Simulation summary

MnTi3Se6 (space group R-3) | r²SCAN | mean atomic volume: 21 Å^3/atom